First-principles data

compound  space group  case  theory  remark  result
Cs2PdS2  Cmc21  -2.4% biaxial strain in the (100) plane  r²SCAN  -  volume 29.2 Å³/atom
ZnLaGeI  R-3m  -  HSE06+D3(BJ)  -  theoretical band gap 0.84 eV
MnAgO<sub>2</sub>  P-1  -  PET-OMat-S (machine-learned potential)  -  shear modulus (Hill average) 34.76 GPa; Young's modulus (Hill average) 94.14 GPa; Poisson's ratio (Hill average) 0.354; longitudinal speed of sound in a polycrystal 5.008 km/s; transverse speed of sound in a polycrystal 2.381 km/s; elastic Debye temperature 337.5 K
Sn<sub>2</sub>Mo<sub>15</sub>Se<sub>19</sub>  R-3c  (0001) in-plane biaxial strain of -1%  r²SCAN  -  theoretical band gap 0.00 eV
Al<sub>3</sub>Cu<sub>2</sub>Ni<sub>2</sub>  I4mm  +2.4% (001) biaxial strain, out-of-plane dimension fixed  GGA-PBEsol  -  density of states within about 0.2 eV of the Fermi level 0.351 states/eV per atom; energy relative to the unstrained cell 13.15 meV/atom; mean in-plane stress, positive in tension 6.999 GPa
SiGe  P3m1  -  evGW0@PBEsol  -  theoretical smallest direct gap 1.337 eV
Al<sub>2</sub>TlZr  P4/mmm  -  LDA  without LO-TO splitting  top optical phonon 283 cm-1
AuAlSiSe4  I-4  -  LDA  -  mean electron mass 0.16 m_e
NbWMoS6  P3m1  -  HSEsol+SOC  -  theoretical band gap 0.00 eV
Ba3Y4O9  R3  +1.2% biaxial strain in the (0001) plane  GGA-PBEsol  -  strain normal to the (0001) plane -0.688 %
Ni6BBi2  Fm-3m  +0.5% uniaxial strain along [110]  GGA-PBEsol  -  density of states within about 0.2 eV of the Fermi level 0.889 states/eV per atom; energy relative to the unstrained cell 0.035 meV/atom; uniaxial stress, positive in tension 0.230 GPa
Al<sub>2</sub>Ga<sub>4</sub>AsSb<sub>5</sub>  C2  (001) in-plane biaxial strain of +1%  HSE  -  mean electron mass 0.06 m_e
CsGeSbI<sub>6</sub>  P312  -  MACE-MPA-0 (machine-learned potential)  -  lowest optical phonon at the zone centre (negative if imaginary) 22.87 cm⁻¹
HgF  F-43m  -  LDA  -  density of states within about 0.2 eV of the Fermi level 0.388 states/eV per atom; mean Fermi velocity 6.266 10⁵ m/s
ScCsTe<sub>2</sub>  Ama2  -  PET-OMAD-S (machine-learned potential)  -  bulk modulus 7 GPa
AlAuTeSe  P4mm  -  MACE-MPA-0 (machine-learned potential)  -  volume 23.4 Å³/atom